DFT results

formula, case, method, remark, effective coordination number of Tb, mean bond length of Tb [Å], effective coordination number of Zr, mean bond length of Zr [Å], effective coordination number of O, mean bond length of O [Å]
Tb-doped polar orthorhombic ZrO2 (Pca2₁) with Tb on 12.5% of cation sites and charge-compensating vacancies on 3.12% of O sites, "stress-free, one quasi-random Zr28Tb4O62 cell", r2SCAN+rVV10, a more distorted form of the stress-free polar phase is lower, 6.9, 2.318, 6.5, 2.137, 3.3, 2.150
"ZrO2 with the monoclinic P21/c structure, Tb acceptors on 18.8% of the cation sublattice, O-site vacancies (4.69%) providing charge compensation", "stress-free, one quasi-random Zr26Tb6O61 cell", r2SCAN+rVV10, -, 6.6, 2.302, 6.4, 2.132, 3.3, 2.154